Simulation summary

We ran rev-vdW-DF2 on SiHI2 adsorbed on Ru/Si-terminated CsCl-type RuSi(110) precovered with 16.5 Ru per nm² (0.97 nm² cell) (remark: the program warned about an electronic state; an adsorbed state may be short-lived) and found that its shortest bond from adsorbate I to surface Ru is 2.63 Å, its I-Si bond length within the adsorbate is 2.75 Å and its Si-H bond length within the adsorbate is 1.53 Å.